Simulation summary

Crystal & Symmetry & Case & Functional & Remark & Result \\
\hline
an adlayer of atomic C on Rh(211) & - & 1.07 nm² cell & rev-vdW-DF2 & the surface itself rearranges & φ (coverage 5.6 nm⁻²) 5.21 eV; average Bader charge per adsorbate at a coverage of 5.6 nm⁻² -0.47 e; φ (coverage 7.5 nm⁻²) 5.25 eV; average Bader charge per adsorbate at a coverage of 7.5 nm⁻² -0.47 e; φ (coverage 9.4 nm⁻²) 5.34 eV; average Bader charge per adsorbate at a coverage of 9.4 nm⁻² -0.51 e \\
single Al atom on free-standing graphene with a six-atom vacancy (one ring removed) whose 6 edge atoms are each terminated by one H & - & landing site, 72 atoms in the sheet supercell & r2SCAN+rVV10 & - & E$_{vac}$ − E$_{F}$ on the atom's side 4.10 eV \\
clean (100) surface of TiN & - & inhibitor layer of trimethylamine (bound by NMe3 → C3H8N* + ½ H2), surface cell area 1.78 nm², 0.6 molecules nm⁻² & r2SCAN+rVV10 & its electronic state is in doubt; this layer may not form & Φ 2.75 eV \\
cobalt monosilicide & P2$_{1}$3 & substrate-free layer, 1.1 nm thick, parallel to the (100) plane, 20 atomic layers, both surfaces Co/Si-terminated and cleaved 0.87 Å above the next Co/Si layer & DFT (r2SCAN) & this method missed its lab check on elements' work functions; magnetic here, unlike the bulk, perhaps spuriously & work function Φ 4.52 eV \\